Calculations on S incorporated on the N sublattice (4-fold site) in AlBN₂ [Pm] (1 in 16) with PBE (remark: doubtful: it includes the strain energy of another functional's geometry) yield a ΔE_sub of 1.40 eV.
Calculations on Sn incorporated on the P sublattice in TaPO₅ [C2/c] (1 in 4) with PBEsol yield a ΔE_sub of 6.02 eV.
With r2SCAN, we obtain for Si substituting for Al in AlIn3P4 [P-43m] (1 in 4) a ΔE_sub of 2.37 eV.
Calculations on Ti incorporated on the Sn sublattice in vacancy-ordered double perovskite cesium tin(IV) iodide (1 in 4) with PET-OMAD-S (machine-learned potential) yield a ΔE_sub of -1.93 eV.
With PET-OMat-S (machine-learned potential), we obtain for Ge incorporated on the Ga sublattice (site 2 of 2) in InGa₂AlO₆ [R3] (1 in 8) a ΔE_sub of 1.44 eV.
Calculations on Se substituting for N (next to 2 Hf and 4 Ti) in Hf3TiC2N2 [P4mm] (1 in 8) with PBE+rVV10L (remark: doubtful: it includes the strain energy of another functional's geometry) yield a ΔE_sub of 2.86 eV.
Calculations on Bi incorporated on the W sublattice in Ta₃WN₄ [P6̄m2] (1 in 4) with WC (remark: doubtful: it includes the strain energy of another functional's geometry) yield a ΔE_sub of 4.21 eV.
With PBEsol, we obtain for Ge substituting for Si (next to 4 Si) in SiSn [P3m1] (1 in 12) a ΔE_sub of -0.14 eV.
With MACE-MPA-0 (machine-learned potential), we obtain for Mg substituting for Ge in SiGe [R-3m] (1 in 14) a ΔE_sub of 0.97 eV.
With PET-OMAD-S (machine-learned potential), we obtain for B substituting for Si in Ge7Si [R3] (1 in 4) a ΔE_sub of 0.69 eV.
Calculations on I incorporated on the Se sublattice (site 3 of 4) in Bi₃Sb₃Se₄Te₅ [P1] (1 in 8) with r2SCAN+D3(BJ) (remark: doubtful: it includes the strain energy of another functional's geometry) yield a ΔE_sub of 0.32 eV.
Calculations on Ta incorporated on the Nb sublattice in NbSiC₂ [P6₃mc] (1 in 8) with rVV10 (remark: doubtful: it includes the strain energy of another functional's geometry) yield a ΔE_sub of -0.10 eV.
With SevenNet-0 (machine-learned potential), we obtain for Te incorporated on the As sublattice in Nb₄AsP₃ [Pmm2] (1 in 4) a ΔE_sub of 0.87 eV.
With r2SCAN, we obtain for Fe incorporated on the Ru sublattice (next to 5 Pd, 3 Re and 4 Ru) in Re₂Ru₃Pd₃ [P1̄] (1 in 12) (remark: doubtful: it includes the strain energy of another functional's geometry) a ΔE_sub of -0.04 eV.
Calculations on Cd incorporated on the In sublattice (site 2 of 2) in In₂GaSb₃ [P3m1] (1 in 8) with PET-OMat-S (machine-learned potential) yield a ΔE_sub of 0.36 eV.
Calculations on Pb incorporated on the Ag sublattice in silver antimony telluride [R3̄m] (1 in 7) with r2SCAN yield a ΔE_sub of -0.20 eV.
With PET-OMat-S (machine-learned potential), we obtain for Sr substituting for Ba (site 1 of 2) in Ba3HfZr2O9 [P4/mmm] (1 in 6) a ΔE_sub of 0.07 eV.
Calculations on Sn incorporated on the Lu sublattice in LaY₂LuO₆ [P3m1] (1 in 4) with SevenNet-l3i5+D3(BJ) (machine-learned potential) yield a ΔE_sub of 6.06 eV.
Calculations on O incorporated on the N sublattice in zirconium nitride [P3̄m1] (1 in 18) with MACE-MPA-0 (machine-learned potential) yield a ΔE_sub of -1.76 eV.
Calculations on Cu substituting for Cd (next to 1 S and 3 Se) in Cd2SSe [P3m1] (1 in 18) with SevenNet-l3i5 (machine-learned potential) yield a ΔE_sub of 1.16 eV.
With LDA, we obtain for Pt substituting for Ni (14-fold site) in Mg3Ni20B6 [Fm-3m] (1 in 20) (remark: doubtful: it includes the strain energy of another functional's geometry) a ΔE_sub of -0.11 eV.
With PBE, we obtain for Mg substituting for Ag (site 1 of 2) in Ag3Cl2Br [Immm] (1 in 15) a ΔE_sub of -1.96 eV.
Calculations on Ga incorporated on the Pb sublattice in lead titanate [Pm] (1 in 6) with MACE-MPA-0 (machine-learned potential) yield a ΔE_sub of 0.37 eV.
Calculations on Mn incorporated on the Ru sublattice in TiNbRu₂ [P4/mmm] (1 in 16) with PBEsol yield a ΔE_sub of 0.05 eV.